First-principles data

According to SevenNet-0 (machine-learned potential), ZrPt2Ga [P4_2/mmc, no. 131] (remark: without LO-TO splitting) has a highest zone-center phonon of 216 cm-1.
According to PET-OMat-S (machine-learned potential), Pd7Sb [Fm-3m, no. 225] (remark: without LO-TO splitting) has a highest zone-center phonon of 211 cm-1.